Task: estimate the r2SCAN+rVV10 result for the reaction MoH2(PhEt)* + H2 → MoH3(PhEt·H)* on Si(100)-(2×1), with one H on each dimer atom, carrying the product of Mo(PhEt)2 → Mo(PhEt)* + PhEt (with further changes of bonds) (1.18 nm² supercell) (remark: not checked against measurements; a lower path may exist; the precursor's own reaction is doubtful).
Answer: activation barrier (from the adsorbed state) 1.52 eV and transition-state energy (relative to the separated reactants) 1.45 eV

Q: What does rev-vdW-DF2//r2SCAN+rVV10 give for the reaction C4H3S* + H2 → thiophene + H* at a full inhibitor layer of thiophene (bound by thiophene → C4H3S* + ½ H2; 4.7 per nm²) on bare Cu(111) slab (1.48 nm² supercell) (remark: r2SCAN+rVV10 missed its lab check on layers' densities and losses)?
A: The activation barrier (from the adsorbed state) is 1.13 eV, the transition-state energy (relative to the separated reactants) is 1.08 eV, the reaction energy (from the separated reactants to the adsorbed products) is -0.70 eV, the reaction energy (from the separated reactants to the separated products) is -0.08 eV, the reaction energy (from the separated reactants to the separated products, with the surface annealed) is -0.21 eV and the desorption energy of the gaseous product is 0.61 eV.

Q: What does r2SCAN+rVV10 give for a full inhibitor layer of aniline (bound by aniline → C6H6N* + ½ H2) on (2×1) oxygen-covered Mo(110) surface (½ ML in threefold sites) (supercell area 1.82 nm², surface density 3.9 molecules per nm²)?
A: The work function is 3.95 eV.

Q: What does transition-state theory on r2SCAN+rVV10 give for tetrakis(tert-butoxo)hafnium adsorbed on amorphous Si2N2O with 1.7 NH2, 3.4 OH and 3.4 NH per nm² (1.18 nm² cell, gas at 10 Pa) (remark: not checked against measurements; a lower, reacted state exists; crowded by its periodic images; one patch of a glass that a learned potential made; the slab has a lower form)?
A: The log10 of the equilibrium fractional coverage by the intact molecule, ignoring reactions (250 °C) is -6.7.

Task: estimate the r2SCAN+rVV10 result for the reaction C8H20NSi* + H2O → SiMe2(nBu)(NMe2) + OH* at a full inhibitor layer of butyl(dimethylamino)dimethylsilane (bound by SiMe2(nBu)(NMe2) → SiC8H20N* + ½ H2; 1.9 per nm²) on bare Ru(0001) slab (1.57 nm² supercell).
Answer: H-C distance at the transition state (a bond that the reaction forms) 1.37 Å, O-H distance at the transition state (a bond that the reaction breaks) 1.29 Å, C-Ru distance at the transition state (a bond that the reaction breaks, shortest of 3) 2.45 Å, C-Ru distance at the transition state (a bond that the reaction breaks, longest of 3) 3.33 Å, N-Ru distance at the transition state (a bond that the reaction breaks) 2.34 Å and lower bound on the transition state's imaginary frequency 1337 cm-1

Q: What does transition-state theory on optB88-vdW//r2SCAN+rVV10 give for the reaction MoCl5 → MoCl4* + Cl* at a full inhibitor layer of trimethoxy(propyl)silane (bound by Si(nPr)(OMe)3 + H* → SiC5H13O2* + CH4O; 1.6 per nm²), less one molecule per cell, on amorphous Ta2O5 with 4.7 OH per nm² (1.27 nm² cell, gas at 10 Pa) (remark: not checked against measurements; from a constrained structure, not a true saddle; in the adsorbed product the ligand only bridges to the surface; no saddle was found; one patch of a glass that a learned potential made; the product can fall back, so it assumes a further step that takes 1 s; the slab has a lower form; with estimated vibrations)?
A: The log10 of the net rate per site in s⁻¹, ignoring competing reactions (250 °C) is -0.7, the log10 of the net rate per site in s⁻¹, ignoring competing reactions (400 °C) is -3.3 and the log10 of the net rate per site in s⁻¹, ignoring competing reactions (550 °C) is -5.1.

Q: What does transition-state theory on rev-vdW-DF2//r2SCAN+rVV10 give for tricarbonyl(1,3-cyclohexadiene)ruthenium adsorbed on a full inhibitor layer of ethanol (bound by EtOH → C2H5O* + ½ H2; 6.7 per nm²), less one molecule per cell, on bare (100) face of TiN (surface cell area 1.78 nm², p = 10 Pa) (remark: not checked against measurements; with estimated vibrations)?
A: The log10 of the equilibrium fractional coverage by the intact molecule, ignoring reactions (250 °C) is -9.6.

Task: estimate the transition-state theory on optB88-vdW//r2SCAN+rVV10 result for the reaction Ge-H* + MoF6 → Ge-F* + MoHF5 on Ge(100)-(2×1) with H-Ge-Ge-H surface dimers (one H per dimer atom) (surface cell area 1.28 nm², p = 10 Pa) (remark: r2SCAN+rVV10 missed its lab check on sticking probabilities; a higher saddle may lie on the way; the path was followed in a higher electronic state).
Answer: log10 of the reverse rate constant in s⁻¹ (250 °C) 11.4 and log10 of the reaction probability per collision (250 °C) -7.6

Q: What does r2SCAN+rVV10 give for the reaction O-H* + HfCpCl3 → O-HfCl3* + CpH (HfCpCl3 = trichloro(cyclopentadienyl)hafnium) at a full inhibitor layer of butanethiol (bound by BuSH + OH* → C4H9S* + H2O; 3.3 per nm²) on amorphous HfO2 with 6.7 OH per nm² (1.19 nm² cell) (remark: an unconfirmed saddle; one patch of a glass that a learned potential made)?
A: The reacting H-C distance at the transition state is 1.38 Å, the reacting Hf-O distance at the transition state is 2.07 Å, the reacting O-H distance at the transition state is 1.29 Å, the reacting Hf-C distance at the transition state (shortest of 5) is 2.65 Å and the reacting Hf-C distance at the transition state (longest of 5) is 3.58 Å.

Task: estimate the transition-state theory on ωB97M-V//r2SCAN+rVV10 result for the reaction O-H* + Hf(NMe2)4 → O-Hf(NMe2)3* + HNMe2 (Hf(NMe2)4 = tetrakis(dimethylamido)hafnium) at a full inhibitor layer of (dimethylamino)dimethyl(octyl)silane (bound by SiMe2(nOct)(NMe2) + H* → SiC10H23* + C2H7N; 2.8 per nm²), less one molecule per cell, on amorphous SiO2 with 4.1 OH per nm² (1.45 nm² cell, gas at 10 Pa) (remark: not checked against measurements; one patch of a glass that a learned potential made; the reference layer relaxed to a lower form; the slab has a lower form; with estimated vibrations).
Answer: Arrhenius activation energy of the reaction from the adsorbed state (250 °C) 0.57 eV, log10 of the rate constant of the reaction from the adsorbed state in s⁻¹ (250 °C) 3.4, log10 of the reverse rate constant in s⁻¹ (250 °C) 0.3, log10 of the rate constant of desorption of the gaseous product in s⁻¹ (250 °C) 12.6 and log10 of the reaction probability per collision (250 °C) -7.3

Q: What does transition-state theory on r2SCAN+rVV10 give for the reaction [C2H5O]* + MoF6 → F* + [C2H5O]MoF5 at a full inhibitor layer of ethanol (bound by EtOH + OH* → C2H5O* + H2O; 5.4 per nm²) on amorphous Al2O3 with 7.2 OH/nm² (surface cell area 1.11 nm², p = 10 Pa) (remark: not checked against measurements; a higher saddle may lie on the way; from a constrained structure, not a true saddle; one patch of a glass that a learned potential made; the slab has a lower form; with estimated vibrations)?
A: The log10 of the net rate per site in s⁻¹, ignoring competing reactions (400 °C) is 1.9.

Q: What does rev-vdW-DF2//r2SCAN+rVV10 give for the reaction Ru(acac)(CO)2* + H2 → RuH(CO)2* + Hacac on hydroxylated monoclinic ZrO2(-111), with 4.5 bridging OH per nm², carrying the product of Ru(acac)2(CO)2 → Ru(acac)(CO)2* + acac* (1.33 nm² supercell) (remark: not checked against measurements; a higher saddle may lie on the way; the precursor's own reaction is doubtful)?
A: The activation barrier (from the adsorbed state) is 1.35 eV and the transition-state energy (relative to the separated reactants) is 1.26 eV.

Task: estimate the transition-state theory on rev-vdW-DF2//r2SCAN+rVV10 result for the reaction RuCpEt(CO)2 → RuC7H5O2* + C2H5* (RuCpEt(CO)2 = dicarbonyl(cyclopentadienyl)(ethyl)ruthenium) on amorphous RuO2 film on Ru(0001) bearing 3.8 OH/nm² (model of the native oxide on Ru) (surface cell area 1.57 nm², p = 10 Pa) (remark: this method missed its lab check on sticking probabilities; its electronic state is in doubt; one patch of a glass that a learned potential made).
Answer: Arrhenius activation energy of the reaction from the adsorbed state (250 °C) 1.26 eV, log10 of the rate constant of the reaction from the adsorbed state in s⁻¹ (250 °C) 2.3, log10 of the reverse rate constant in s⁻¹ (250 °C) -3.6 and log10 of the reaction probability per collision (250 °C) -9.0

Q: What does transition-state theory on optB88-vdW//r2SCAN+rVV10 give for the reaction Ru(tmm)(CO)3 → Ru(tmm)(CO)2* + CO* (Ru(tmm)(CO)3 = tricarbonyl(trimethylenemethane)ruthenium) on bare tetragonal W2N(001), of the β-Mo2N type (1.46 nm² cell, gas at 10 Pa) (remark: r2SCAN+rVV10 missed its lab check on sticking probabilities; an unconfirmed saddle; its electronic state is in doubt; the adsorbed molecule has a nearly broken bond; the product can fall back, so it assumes a further step that takes 1 s; the saddle may be that of another motion; the slab has a lower form; with estimated vibrations)?
A: The log10 of the net rate per site in s⁻¹, ignoring competing reactions (150 °C) is 4.0, the log10 of the net rate per site in s⁻¹, ignoring competing reactions (250 °C) is 3.7, the log10 of the net rate per site in s⁻¹, ignoring competing reactions (350 °C) is 3.2 and the log10 of the net rate per site in s⁻¹, ignoring competing reactions (450 °C) is 2.7.

Task: estimate the r2SCAN+rVV10 result for the reaction [C6H5O3P]H* + HfCl4 → [C6H5O3P]HfCl3* + HCl at a full inhibitor layer of phenylphosphonic acid (bound by PhPO3H2 → PC6H6O3* + ½ H2; 2.0 per nm²) on bare W(110) slab (1.48 nm² supercell).
Answer: Bader charge of the reacting O atom at the transition state -1.44 e, Bader charge of the reacting H atom at the transition state 0.47 e, Bader charge of the reacting Hf atom at the transition state 2.52 e and Bader charge of the reacting Cl atom at the transition state -0.51 e

Task: estimate the transition-state theory on rev-vdW-DF2//r2SCAN+rVV10 result for methoxo(methyl)bis(methylcyclopentadienyl)hafnium adsorbed on bare Pt(111) slab (surface cell area 1.07 nm², p = 10 Pa) (remark: this method missed its lab check on desorption; its electronic state is in doubt).
Answer: log10 of the equilibrium fractional coverage by the intact molecule, ignoring reactions (250 °C) -0.1